Simulation summary

chalcopyrite zinc tin phosphide
functional: r2SCAN+rVV10
calculated E<sub>g</sub> (direct): 1.28 eV
lab value: band gap 1.45 eV (298 K)